DFT results

Within r²SCAN+rVV10, the reaction Mo(C6H6)2 → C12H11Mo* + H* (by C-H scission) at a full inhibitor layer of aniline (bound by aniline → C6H6N* + ½ H2; 2.6 per nm²), less one molecule per cell, on bare Mo(110) slab (in-plane cell area 1.54 nm²) (remark: not checked against measurements; a structure isn't fully relaxed) is found to have a ΔE_TS (vs. separated reactants) of -1.05 eV, a ΔE_TS = E_TS(with inhibitor) − E_TS(without inhibitor), best site on each surface of 2.30 eV and a reaction energy to the adsorbed products, relative to the separated reactants of -2.16 eV.
The reaction HfI4 → HfI3* + I* at a full inhibitor layer of acetylacetone (enol) (bound by Hacac → C5H7O2* + ½ H2; 2.5 per nm²) on bare Ru(0001) slab (in-plane cell area 1.57 nm²) was studied in optB88-vdW//r²SCAN+rVV10 (remark: not checked against measurements; from a constrained structure, not a true saddle; the inhibitors move aside, over an unknown barrier), where its ΔE_TS (vs. separated reactants) equals -2.10 eV and its ΔE_TS = E_TS(with inhibitor) − E_TS(without inhibitor), best site on each surface equals 2.54 eV.